DFT results

HSE06 run on KS9 (C2/c) finished: calculated Eg = 2.8 eV
r²SCAN run on Mn2FeOs5 (Amm2) finished: net magnetization = 0.2 μB per atom
r²SCAN+rVV10 run on Ga7As3O18 (P2/m) finished: net magnetization = 0.0 μB per atom
r²SCAN+U run on Ag6Mn5AuF36 (P-1) finished: net magnetization = 0.2 μB per atom
r²SCAN+rVV10 run on Cu3AuI4 (P-43m) finished: shear modulus G = 8 GPa, tensile modulus = 22 GPa
HSE06 run on Cs2HfO3 (Cmcm) finished: net magnetization = 0.0 μB per atom
RPBE run on Fe13Cu2Si4 (Cmcm), (010) surface (remark: on (010), next to Cu and Fe) finished: RPBE energy of H2 fragments coadsorbed on neighboring sites = 0.10 eV
r²SCAN run on SrHf15O31 (P1) finished: formation enthalpy = -3.7 eV per atom
r²SCAN run on Zr3O3N2 (Cmc21) finished: shear modulus G = 75 GPa, tensile modulus = 200 GPa
HSE06 run on ZnAs2O4 (P21/c) finished: calculated Eg = 4.8 eV
the study of a defect (r²SCAN, against HSE06's band edges, with one trapped carrier's self-interaction removed) run on BeInAl2AsSe4 (P1), nitrogen on the selenium site (NSe) finished: defect formation energy E_f (EF at midgap, most favorable chemical potentials) = 2.02 eV
PBEsol run on CuBe4AlO6 (P63/mmc), (11-20) surface finished: valence band maximum below the vacuum level = 4.6 eV
HSE06+D3 run on (NH4)7Cu(NH3)(IO4)8 (P1) finished: atomic volume = 11 Å³/atom
r²SCAN+D4 run on Sb7P (R3m), (20-25) surface finished: E_surf = 0.4 J/m^2
r²SCAN+rVV10 run on LiCdAlTe3 (C2221) finished: shear modulus G = 14 GPa, tensile modulus = 37 GPa
r²SCAN+U run on Zn5Ni24MnO30 (100) surface (C2/m) (remark: may be polar) finished: E_surf = 2.3 J/m^2